Calculated properties

Compound & Symmetry & Method & Result \\
\hline
Sr$_3$Co$_2$RhO$_9$ & C2, monoclinic & r2SCAN+U & mean Bader charge (Sr) 1.64 e; mean Bader charge (Co) 1.73 e; mean Bader charge (Rh) 1.95 e; mean Bader charge (O) -1.15 e \\
MgVP$_4$O$_{12}$ & C2/c, monoclinic & r2SCAN+U & magnetisation 0.16 T \\
Th$_2$CuAuAl$_6$ & P4mm, tetragonal & r²SCAN & resistivity times mean free path along worst axis 28.2 ×10⁻¹⁶ Ω m² \\
Mg$_7$Zr & Fm$\bar{3}$m, cubic & r²SCAN & elastic constant (C11) 53.6 GPa; elastic constant (C12) 42.9 GPa; elastic constant (C44) 41.5 GPa \\